Simulation summary

When the (101) surface of RhNi2Zn3 (space group P4/mmm) (5.5 Å film) is calculated with HSE06, the density of states within about 0.2 eV of the Fermi level is 0.320 states/eV per atom. When a (110)-oriented surface of CuPt4 (space group I4/m) (film thickness 8.6 Å) is calculated with HSE06, the density of states within about 0.2 eV of the Fermi level is 0.598 states/eV per atom. We ran vdW-DF-cx on a (110)-oriented surface of PdRhSc2 (space group P4/mmm) (film thickness 11.3 Å) and found that its density of states within about 0.2 eV of the Fermi level is 0.626 states/eV per atom. When a (110)-oriented surface of RhIr2Fe (space group Pmm2) (film thickness 6.5 Å) is calculated with r2SCAN (remark: not the ground state), the density of states within about 0.2 eV of the Fermi level is 1.032 states/eV per atom, the spin polarisation near the Fermi level is -0.46 % and the largest spin moment on one atom is 3.161 μB. We ran r2SCAN on InNiBi (space group F-43m) and found that its density of states within about 0.2 eV of the Fermi level is 0.394 states/eV per atom and its mean Fermi velocity is 7.799 10⁵ m/s. When a (10-10)-oriented surface of W3V4Ti2 (space group P-3m1) (film thickness 11.3 Å) is calculated with HSEsol, the density of states within about 0.2 eV of the Fermi level is 0.906 states/eV per atom. We ran HISS on the (0001) surface of Mg2Sc3Pd4 (space group P-3m1) (8.7 Å film) and found that its density of states within about 0.2 eV of the Fermi level is 0.524 states/eV per atom. When Al4Ni3Ru (space group P4/mmm) is calculated with PBEsol, the density of states within about 0.2 eV of the Fermi level is 0.504 states/eV per atom, the shear modulus (Hill average) is 78.59 GPa, the Young's modulus (Hill average) is 206.0 GPa, the elastic constant C11 is 243.3 GPa, the elastic constant C12 is 138.3 GPa and the elastic constant C13 is 161.3 GPa. When Ca2Pt2Ge (space group Fdd2) is calculated with PBEsol, the density of states within about 0.2 eV of the Fermi level is 0.401 states/eV per atom, the shear modulus (Hill average) is 34.97 GPa, the Young's modulus (Hill average) is 91.34 GPa, the Poisson's ratio (Hill average) is 0.306, the longitudinal speed of sound in a polycrystal is 3.813 km/s and the transverse speed of sound in a polycrystal is 2.015 km/s. When DyCd (space group Pm-3m) is calculated with PBEsol, the density of states within about 0.2 eV of the Fermi level is 5.144 states/eV per atom, the mean Fermi velocity is 0.840 10⁵ m/s, the spin polarisation near the Fermi level is -83.14 % and the largest spin moment on one atom is 4.627 μB. We ran HISS on a (100)-oriented surface of AlRh2Ti (space group I4/mmm) (film thickness 8.2 Å) and found that its density of states within about 0.2 eV of the Fermi level is 0.459 states/eV per atom. We ran PBEsol on the (110) surface of TiRuRhZn (space group F-43m) (10.6 Å film) and found that its density of states within about 0.2 eV of the Fermi level is 0.568 states/eV per atom. We ran PBEsol on a (001)-oriented surface of SnCa2Ba (space group Cmcm) (film thickness 9.0 Å) and found that its density of states within about 0.2 eV of the Fermi level is 1.257 states/eV per atom. We ran HSE06 on a (100)-oriented surface of AgSr8 (space group I4/mmm) (film thickness 13.7 Å) and found that its density of states within about 0.2 eV of the Fermi level is 1.061 states/eV per atom. When the (110) surface of TiW (space group Cmme) (5.1 Å film) is calculated with PBEsol, the density of states within about 0.2 eV of the Fermi level is 1.556 states/eV per atom. We ran HSE12s on Pd6Ge2S (space group P-62m) and found that its density of states within about 0.2 eV of the Fermi level is 0.293 states/eV per atom.